First-principles data

* MgScAlHfO6 in R3, on the lattice of MgAlGaHfO6: DD-r2SCANH calculated smallest direct gap 7.599 eV
* C6H8N2O2 in P2_1/c, monoclinic, at 2 GPa: DD-RSH-CAM calculated smallest direct gap 4.600 eV